{"formula": "hexagonal close-packed Ag", "xc": "revPBE+D3(BJ)", "softest optical mode frequency at q = 0 (negative if unstable) [1/cm]": 73.94}
{"formula": "SrPtAs", "sg": "P63/mmc", "case": "-1.2% uniaxial strain along [1-100]", "xc": "PBE", "remark": "without LO-TO splitting", "highest phonon wavenumber at q = 0 (without LO–TO splitting) [1/cm]": 212}